LAK ΔSCF on r²SCAN geometries run on TiN(111)/m-HfO₂(001)/TiN(111) stack, O atom (bonded to 1 Hf at 2.06 Å and 3 Ti at 2.12 to 2.19 Å; 1.2 Å outside the electrode's outer plane) in a stack (remark: atoms' shifts narrowly missed their lab check; one small model of the interface; the shift's zero is unsure by a few tenths of an eV) finished: oxygen 1s binding energy minus its average over the monoclinic HfO₂(001) region 3 to 5.5 Å away from the metal = -0.13 eV
ωB97X-D3(BJ) run on gaseous AlH(SMe)⁻, singlet, anion of: hydrido(methanethiolato)aluminium finished: Al partial atomic charge (Hirshfeld) = -0.28 e, charge from Hirshfeld population analysis on the lone H bound to the central Al = -0.26 e, Hirshfeld charge on the methanethiolato ligand = -0.46 e
rev-vdW-DF2 run on a 4-atom Al cluster on monolayer WS2, lowest form found, unreacted with the surface (remark: the same calculation in r2SCAN+rVV10 missed its lab check; the program warned about an electronic state) finished: energy required to detach a single atom from the cluster onto the bare surface as an isolated adatom = 1.65 eV
r2SCAN run on aluminum nitride (AlN) (P6₃mc), primary knock-on aluminum atom, hexagonal wurtzite lattice, struck atom bound to 4 nitrogen atoms, cell of 192 atoms at 0 K, a single 42.8 eV recoil in the [0.91 -0.22 -0.69 -1] direction, 48° from heading straight for a bonded atom, initial line of flight missing the nitrogen atom 4.3 Å ahead by 0.9 Å (remark: not checked against measurements) finished: highest potential energy of any trajectory frame, referenced to the ideal crystal = 32.44 eV
LDA run on Y/Cl co-substituted rutile TiO₂ (1 Ti-site Y and 1 O-site Cl per 8 f.u.), energetically most favorable arrangement found, stress-free monoclinic cell (Cm), referred to ideal rutile axes with a ≤ b (remark: the same calculation in r2SCAN+rVV10 missed its lab check; the cell is polar, so this may be a frozen ferroelectric's response; undoped rutile TiO2 comes out much too soft) finished: frequency of the a-polarised soft phonon = 67 cm-1, b-axis soft-mode frequency = 67 cm-1, soft-mode wavenumber along c = 154 cm-1, proportion of the ionic dielectric response along a arising from the soft phonon = 0.42, proportion of the ionic dielectric response along b arising from the soft phonon = 0.35, soft-mode fraction of the ionic dielectric constant along c = 0.16
r²SCAN+rVV10//rev-vdW-DF2 run on CH₂C(C)C(C)CH₂ adsorbed on Ru(0001) already carrying 3.9 O adatoms per square nanometre, in-plane cell area 1.02 nm² (remark: the same calculation in rev-vdW-DF2 missed its lab check on clean surfaces; the layer rearranges into a higher form than its reference, and a lower one may exist) finished: formation energy referenced to gas-phase CH₄ and H₂ = 6.90 eV, change in adsorbate binding energy from the clean surface (positive = weakened, negative = strengthened) = 1.05 eV
LAK on r²SCAN geometries run on amorphous In-Ga oxide (In:Ga = 1:1), O atom (bonded to 1 In and 2 Ga; to 3 Ga without the defect; 1.90 Å from the defect) at an O vacancy (charge +2; the missing O was bonded to 2 In and 1 Ga; nearest metals In at 2.1 Å, In at 2.4 Å, Ga at 2.6 Å, Ga at 3.6 Å and In at 3.7 Å) (remark: such values missed their lab check; a learned potential made the glass; includes a lasting rearrangement of the glass) finished: ¹⁷O NMR quadrupolar coupling parameter C_Q = 5.58 MHz
r²SCAN+rVV10//rev-vdW-DF2 run on ruthenium monosilicide (RuSi) (Pm3̄m), (1 1 0) slab (remark: not checked against measurements) finished: specific surface energy = 2.06 J/m2
r2SCAN run on interstitial H in amorphous In-Zn oxide (In:Zn = 5:1), 174-atom sample no. 5 (remark: a learned potential made the glass; not checked against measurements; the RPA puts such levels lower in energy; the trap may ionise in a larger cell) finished: (+1/-1) charge transition level below the conduction band minimum, between the most stable site of each charge state = -0.93 eV
r²SCAN with HSE06 band edges run on anatase TiO2 (I41/amd), interstitial B, with the pure elements as reservoirs (remark: a lower state may be missing; not checked against measurements) finished: energy of defect formation with the Fermi level at the gap centre = -4.90 eV, stable charge state q at midgap EF = 3 e
r2SCAN run on m-ZrO₂ (011) twin boundary (remark: not checked against measurements; may depend on the cell's size) finished: work of separation relative to the crystal's relaxed free surfaces = 2.56 J/m2
LC-ωPBE-D3(BJ)/SMD//B3LYP-D4 run on OH⁻-mediated Ge–Si bond scission in the SiGe model cluster Ge(SiH₃)(OH)₂-SiH₃ in water, 3 extra explicit H2O, [etchant] = 1 M, associative pathway (remark: this method missed its lab check; the change with temperature is unreliable; ωB97M-V's barriers for Ge and SiGe are far above those from measured etch rates) finished: log10(k_Eyring/s⁻¹) per bond at 80 °C with 1 mol/L etchant = -2.0
RPBE on r²SCAN+rVV10 geometries run on one Zn atom on free-standing graphene with a single C vacancy whose 3 rim atoms are replaced by N (remark: not checked against measurements; leaving the opening costs more) finished: permeation barrier across the sheet, referenced to the landing site = 1.61 eV
r2SCAN run on Ru atom inserted into amorphous MgSiO₃, defect charge -1, energetically preferred site of each cell, arithmetic mean over cells (remark: a learned potential made the glass) finished: q_Bader(Ru) = -0.27 e, total magnetic moment = 1 μB
r2SCAN run on amorphous InGaZnO₄ with a low mass density of 5.24 g cm⁻³, In atom (bonded to 5 O; to 4 O without the defect; 3.98 Å from the defect) at an O vacancy (charge 0; the missing O was bonded to 1 In and 2 Zn; nearest metals Zn at 1.6 Å, In at 1.8 Å, Zn at 2.1 Å, Zn at 3.8 Å and In at 4.0 Å) (remark: not checked against measurements; a learned potential made the glass; with the core hole its sign may differ) finished: In 1s binding energy shift without final-state effects, relative to the In average in the defect-free film = -0.24 eV, change in the atom's initial-state In 1s binding energy on introducing the defect = -0.23 eV
r²SCAN-D4/SMD//B3LYP-D4 run on Ge-Ge bond cleavage in GeH₂(GeH₃)-GeH₃ (a cluster model of germanium) by HF₂⁻ in aqueous solution, direct reaction in 1 M etchant without forming an adduct, 3 extra explicit solvent waters (remark: this method missed its lab check; a lower path may exist; ωB97M-V's barriers for Ge and SiGe are far above those from measured etch rates) finished: largest free energy barrier at 25 °C measured from the reactants or any preceding minimum = 145.4 kJ/mol, log10(k_Eyring/s⁻¹) per bond at 25 °C with 1 mol/L etchant = -12.7